Calculated properties

Crystal  System  Theory  Remark  ΔE_rxn per atom removed (overall reaction) [eV]
fluorinated (0001)-oriented alpha-phase Al2O3, fluorine areal density 10.2×10¹⁴ cm⁻²  reaction Al* + 3 F* + 3 CF3COOH(g) → Al vacancy + Al(CF3COO)3(g) + 3 HF(g) at a top Al atom (originally bonded to 3 F and 3 O), rebuilt surface geometry, in-plane cell area 1.37 nm²  r2SCAN+rVV10  this method missed its lab check on which materials etch; the surface has many rebuilt forms, and lower ones may exist  4.72
surface-fluorinated monoclinic HfO2(-111) (F coverage: 18.3 atoms/nm²)  reaction Hf* + 4 F* + 3 HCOOH(g) → Hf vacancy + HfF(HCOO)3(g) + 3 HF(g) at a top Hf atom (originally bonded to 6 F; already out on the surface, 6.3 Å from its lattice site), rebuilt surface geometry, in-plane cell area 1.31 nm²  HSE06-D3(BJ)//r2SCAN+rVV10  r2SCAN+rVV10 missed its lab check on which materials etch; the surface has many rebuilt forms, and lower ones may exist; the surface is metastable, as it has a lower form  2.94